Computed values

Compound, Space group, System, Theory, Remark, Result
diamond cubic silicon, Fd-3m, "defect pair of a substitutional Pt impurity and a substitutional Sn impurity (PtSi–SnSi), charge 0, atom: Sn with 3 Si at 2.56 Å and 1 Pt at 2.58 Å, part of the defect", r2SCAN ΔSCF, "such values missed their lab check, which had only other elements; the ground state's spin is unsure; one k-point can split like atoms by about 0.3 eV", core-level Sn 3d binding-energy shift (relative to Sn on Si's site at charge 0) 0.23 eV; initial-state part of the Sn 3d shift (relative to Sn on Si's site at charge 0) 0.27 eV; final-state (screening) part of the Sn 3d shift (relative to Sn on Si's site at charge 0) -0.04 eV
oxygen vacancy with 2 incorporated hydrogen atoms near the interface of monoclinic HfO2(001) on amorphous SiO2, -, 5.9 Å from interface 1 in m-HfO2, r2SCAN, one site in one model; its depth differs with its charge; not checked against measurements, binding energy (positive if bound) relative to 2 free H atoms (Fermi level at the CBM of monoclinic HfO2) 5.87 eV
adsorbate-free W(110) surface, -, "ordered monolayer of the carboxylic acid C12H25NO2 (R-COOH → RCOO* + ½ H2, R = 11-aminoundecyl), packing density 3.54 molecules/nm², 1 per supercell", BEEF-vdW on rev-vdW-DF2 geometries, not checked against measurements, work function of the uncoated surface 5.06 eV
sixfold-coordinated site on the α-AlF3 (01-12) surface, -, "ligand transfer F* + GaCl3 → Cl* + GaFCl2, which hands Cl to a top Al atom (originally bonded to 6 F), 1.92 nm^2 surface supercell", r2SCAN+rVV10, -, length of the new Cl-Al bond in the product 2.14 Å